Computed values

At the HSE06 level, NaNiAsO4 [R-3, #148] shows an electronic dielectric constant of 2.81, an index of refraction of 1.68, a birefringence Δn of 0.093, a sub-bandgap reflectance of 0.064 and an αel of 8.42 Å³ per formula unit.
According to r2SCAN+rVV10, RbNaS [P4/nmm, #129] has a specific heat at constant volume at 298 K of 0.509 J/g·K.